Q: What does DFT-r2SCAN give for scheelite-type YVO4 in I41/a?
A: The mass density is 4.78 g/cm^3, the formation energy ΔE_cp relative to the most competing phases is 24 meV per atom and the cohesion energy is 6.63 eV per atom.
When YVO4 (I41/amd) is measured, the density is 4.22 g/cm³ (298 K).

Task: estimate the DFT-r2SCAN result for ScSi3N5 in P2_1/m, No. 11.
Answer: mass density 3.41 g/cm^3, formation energy ΔE_cp relative to the most competing phases 68 meV per atom and cohesion energy 6.08 eV per atom

Q: What does DFT-r2SCAN give for Ni4Co5MgY2 in R3m, No. 160?
A: The mass density is 7.30 g/cm^3, the formation energy ΔE_cp relative to the most competing phases is 39 meV per atom, the cohesion energy is 4.53 eV per atom and the density of states at the Fermi level is 0.86 per eV per atom.

Q: What does DFT-r2SCAN give for ScZr2Nb2Sn2Si in Ima2?
A: The mass density is 7.09 g/cm^3, the cohesion energy is 5.52 eV per atom and the density of states at the Fermi level is 0.721 per eV per atom.

Q: What does r²SCAN+U give for Mn20Li7O40 in Cm, No. 8?
A: The mass density is 4.26 g/cm^3 and the formation energy ΔE_cp relative to the most competing phases is 29 meV per atom.

Task: estimate the r²SCAN+rVV10 result for Zn2GaSbN4 in Pmn21.
Answer: mass density 6.37 g/cm^3, formation energy ΔE_cp relative to the most competing phases 8 meV per atom and cohesion energy 3.76 eV per atom

Q: What does DFT-r2SCAN give for CaPd2O2(SeO4) in P21/m?
A: The mass density is 5.08 g/cm^3, the formation energy ΔE_cp relative to the most competing phases is 127 meV per atom and the cohesion energy is 4.18 eV per atom.

Q: What does DFT-r2SCAN give for Ir2OsHoB in P4/mmm, No. 123?
A: The mass density is 17.06 g/cm^3 and the density of states at the Fermi level is 0.291 per eV per atom.

Task: estimate the DFT-r2SCAN result for HfCuSi in Pnma.
Answer: mass density 9.98 g/cm^3, cohesion energy 5.61 eV per atom and density of states at the Fermi level 0.39 per eV per atom

Q: What does r²SCAN+rVV10 give for Cu2HgRuSe4 in P21?
A: The mass density is 8.04 g/cm^3, the formation energy ΔE_cp relative to the most competing phases is 72 meV per atom, the cohesion energy is 3.57 eV per atom and the density of states at the Fermi level is 0.03 per eV per atom.

Q: What does DFT-r2SCAN give for InGe2 in P-3, No. 147?
A: The mass density is 5.86 g/cm^3, the cohesion energy is 3.36 eV per atom and the density of states at the Fermi level is 0.19 per eV per atom.

Task: estimate the DFT-r2SCAN result for FeCo2Pd3 in Cmmm.
Answer: mass density 10.20 g/cm^3, formation energy ΔE_cp relative to the most competing phases 81 meV per atom, cohesion energy 4.43 eV per atom and density of states at the Fermi level 0.62 per eV per atom